Calculated properties

With r²SCAN, we obtain for TiTa3C (space group #129) a ΔEf of -0.32 eV atom⁻¹.

With r²SCAN, we obtain for CaMnSn (space group #189) a ΔEf of -0.48 eV atom⁻¹.

With r2SCAN+rVV10, we obtain for Ba4Bi2O (space group #107) a ΔEf of -1.73 eV atom⁻¹.

Calculations on Mg2WSe4 (space group #156) with r2SCAN+rVV10 yield a ΔEf of -0.74 eV atom⁻¹.

With r²SCAN, we obtain for Ca5VP4 (space group Pmc21) a ΔEf of -1.12 eV atom⁻¹.

Calculations on SrCa2LaMnFeNb2O12 (space group Cc) with r2SCANh yield a ΔEf of -2.99 eV atom⁻¹.

With r²SCAN, we obtain for Cr2MoO6 (space group #60) a ΔEf of -2.24 eV atom⁻¹.

Calculations on LiAgGeO2 (space group #14) with r²SCAN yield a ΔEf of -1.47 eV atom⁻¹.

Calculations on InTiWN2 (space group #164) (spin polarization neglected) with r²SCAN yield a ΔEf of -0.90 eV atom⁻¹.

With r²SCAN, we obtain for SrNi2C2 (space group Amm2) a ΔEf of 0.04 eV atom⁻¹.

With r²SCAN, we obtain for Zr5Pt3C (space group #193) a ΔEf of -1.01 eV atom⁻¹.

Calculations on Cu4TaO4 (space group #166) with r²SCAN yield a ΔEf of -1.15 eV atom⁻¹.